Computed values

## I9 Rb3 Rh2 (space group P6_3/mmc, #194), (10-10) face, against: TiO2
band alignment (HSE06, as a correction to r2SCAN+rVV10) results
remark: about 0.3 eV more on a face of like energy
hole barrier height from rutile TiO2 (HSE06): -2.61 eV
lower of the electron and hole barriers from rutile TiO2 at the HSE06 level: -2.61 eV

## rhombohedral CsGeBr3, (11-20) face, against: TiO2
band alignment (HSE06, as a correction to r2SCAN+rVV10) results
remark: about 0.3 eV less on a face of like energy
hole barrier height from rutile TiO2 (HSE06): -3.27 eV
lower of the electron and hole barriers from rutile TiO2 at the HSE06 level: -3.27 eV